Calculated properties

## As vacancy in the interfacial region of pseudomorphic Al₀.₂₅Ga₀.₇₅As on GaAs(001), 6.4 Å from the interface 1 plane, in GaAs, coordinated to 4 Ga
HSE06 hybrid DFT results
remark: one site in one model; a metastable level; the defect moves or rebonds away from this site; not converged with the cell's size; this method missed its lab check
transition level above valence band of Al0.25Ga0.75As (-2/-3): 0.86 eV
transition level below conduction band of Al0.25Ga0.75As (-2/-3): 0.71 eV